Computed values

wurtzite beryllium oxide [P6_3mc, hexagonal], H_O / r²SCAN (remark: this charge state isn't settled; may be far off, from a poor partition) / Bader charge of the H atom (defect charge -3) -1.04 e